1. a proton bound to O at the head-to-tail 90° domain wall on (011) in polar orthorhombic (Pca21) Hf0.5Zr0.5O2, a twin that exchanges b and c, by the operation (a,c,b), cations ordered in planes that alternate along a, charge +1, defect at (0.25, 0.75, 0.75) of the non-polar parent's cell, 3-fold O site, one defect per 75 Å² of wall, wall moving with oxygen staying in its cation tetrahedron: HSE06 on r²SCAN+rVV10 geometries (remark: not checked against measurements; the periodic cell distorts the wall's potential step; the wall slides freely from some places; uncorrected for its images' field, which can attract the wall) overall activation energy for the domain wall to cross the defect, easier direction 0.399 eV, maximum cumulative energy rise as the domain wall passes the defect, harder direction 0.601 eV